Simulation summary

ScLuSi2O7 (space group C2, monoclinic) by GGA-PBEsol => G_H 67.89 GPa, E_Hill 178.1 GPa, maximum zone-centre vibrational frequency of the computational cell 1087 1/cm, Sc2Si2O7–Lu2Si2O7 mixing energy (C2/m endmembers as reference) 0.720 meV atom⁻¹, ν_H 0.312, polycrystalline longitudinal sound velocity 7.123 km/s
Li2SrO2 (space group I41/amd, tetragonal) by GGA-PBEsol => G_H 40.21 GPa, E_Hill 101.5 GPa, elastic modulus C11 117.6 GPa, elastic modulus C12 23.10 GPa, elastic modulus C13 52.80 GPa
Li6As2O6SeS (space group R3) by MACE-MPA-0 (machine-learned potential) (remark: doubtful: it relaxed to a cell whose proportions differ from the given one's by over 8%) => G_H 13.84 GPa, E_Hill 35.56 GPa, elastic modulus C11 54.78 GPa, elastic modulus C12 21.38 GPa, elastic modulus C13 14.84 GPa, elastic modulus C33 40.43 GPa
FrFeF6 (space group R-3m) by GGA-PBEsol => G_H 5.07 GPa, E_Hill 13.47 GPa, elastic modulus C11 22.83 GPa, elastic modulus C12 9.65 GPa, elastic modulus C13 5.68 GPa, elastic modulus C33 30.13 GPa
Zn2CdSe2S (space group Cc, monoclinic) by Stillinger-Weber (force field) => G_H 33.81 GPa, E_Hill 87.16 GPa, maximum zone-centre vibrational frequency of the computational cell 432.7 1/cm, CdZn2Se3–CdZn2S3 mixing energy (Cc endmembers as reference) 6.218 meV atom⁻¹, ν_H 0.289, polycrystalline longitudinal sound velocity 4.717 km/s
Ga2MgCa (space group Fm-3m, cubic) by SevenNet-l3i5 (machine-learned potential) => G_H 20.16 GPa, E_Hill 53.43 GPa, elastic modulus C11 68.42 GPa, elastic modulus C12 42.28 GPa, elastic modulus C44 26.95 GPa, ν_H 0.325
CaPtAs2O8 (space group C2/m) by SevenNet-l3i5+D3(BJ) (machine-learned potential) => G_H 36.17 GPa, E_Hill 92.06 GPa, ν_H 0.273, polycrystalline longitudinal sound velocity 4.638 km/s, isotropic aggregate V_S 2.593 km/s, Θ_D (elastic) 363.6 K
RbNa2P (space group Fm-3m) by MACE-MPA-0+D3(BJ) (machine-learned potential) => G_H 16.89 GPa, E_Hill 43.11 GPa, elastic modulus C11 55.92 GPa, elastic modulus C12 20.25 GPa, elastic modulus C44 16.28 GPa, ν_H 0.277